Ga0.75Sc0.25N (wurtzite), In content 12.5% of cation sites (stress-free, one quasi-random Ga30Sc12In6N48 cell) was studied in DFT-HSE06 (remark: the same calculation in r2SCAN+rVV10 missed its lab check), where its optical permittivity perpendicular to c equals 5.43 and its optical permittivity along c equals 5.58. Within DD-r2SCAN, a Cd dopant on a Si site in 4H-carborundum in P63mc, #186 (on the hexagonal site of Si, net spin 1 μB at charge -1 and 0 μB at charge -2) (remark: such values missed their lab check) is found to have a vertical emission energy if radiative (electron capture at charge -1) of 1.57 eV, a vertical photoionization energy (electron release from charge -2) of 2.24 eV, a vertical emission energy if radiative (hole capture at charge -2) of 1.26 eV and a vertical photoionization energy (hole release from charge -1) of 1.93 eV.